Within r²SCAN, Li2Nd2Si3 in #63 is found to have an elastic tensor component C44 of 45.1 GPa, an elastic tensor component C55 of 71.0 GPa and an elastic tensor component C66 of 58.6 GPa.
Within r²SCAN, CsSb(SO4)2 in #19 is found to have an elastic tensor component C44 of 13.0 GPa, an elastic tensor component C55 of 14.3 GPa and an elastic tensor component C66 of 15.9 GPa.
La3Ag3In8 in #71 was studied in r²SCAN, where its elastic tensor component C44 equals 46.0 GPa, its elastic tensor component C55 equals 32.3 GPa and its elastic tensor component C66 equals 49.0 GPa.
Within r²SCAN, Mg2AlSi in #11 is found to have an elastic tensor component C11 of 112 GPa, an elastic tensor component C12 of 36.6 GPa, an elastic tensor component C13 of 50.7 GPa, an elastic tensor component C22 of 146 GPa, an elastic tensor component C23 of 26.0 GPa and an elastic tensor component C33 of 60.0 GPa.
C6H8Br2HgN2 in P-1 was studied in r²SCAN+rVV10, where its elastic tensor component C11 equals 22.4 GPa, its elastic tensor component C12 equals 6.2 GPa, its elastic tensor component C13 equals 6.9 GPa, its elastic tensor component C22 equals 22.8 GPa, its elastic tensor component C23 equals 9.0 GPa and its elastic tensor component C33 equals 19.5 GPa.
Nb3Te4 in #12 was studied in r²SCAN, where its elastic tensor component C11 equals 123 GPa, its elastic tensor component C12 equals 36.1 GPa, its elastic tensor component C13 equals 31.7 GPa, its elastic tensor component C22 equals 119 GPa, its elastic tensor component C23 equals 44.8 GPa and its elastic tensor component C33 equals 160 GPa.
Within r²SCAN, RuSbS in #14 is found to have an elastic tensor component C11 of 274 GPa, an elastic tensor component C12 of 75.3 GPa, an elastic tensor component C13 of 72.9 GPa, an elastic tensor component C22 of 315 GPa, an elastic tensor component C23 of 60.9 GPa and an elastic tensor component C33 of 280 GPa.
Within r²SCAN+rVV10, Ba2SrBiN in P4/mmm is found to have an elastic tensor component C11 of 89.5 GPa, an elastic tensor component C12 of 15.4 GPa, an elastic tensor component C13 of 22.7 GPa, an elastic tensor component C33 of 89.3 GPa, an elastic tensor component C44 of 35.7 GPa and an elastic tensor component C66 of 23.3 GPa.